First-principles data

CaF2 (Fm-3m), (Y_Ca + H_i) complex, q = 0 | r2SCAN (remark: such values missed their lab check, which had only other elements) | initial-state F 1s core-level shift (CLS) in binding energy vs. pristine bulk, mean over 4 atoms 2.0 Å from the defect centre: 0.43 eV | initial-state Ca 2p core-level shift (CLS) in binding energy vs. pristine bulk, mean over 2 atoms 3.0 Å from the defect centre: 0.15 eV | initial-state F 1s core-level shift (CLS) in binding energy vs. pristine bulk, mean over 4 atoms 3.2 Å from the defect centre: 0.20 eV | initial-state F 1s core-level shift (CLS) in binding energy vs. pristine bulk, mean over 4 atoms 3.4 Å from the defect centre: -0.01 eV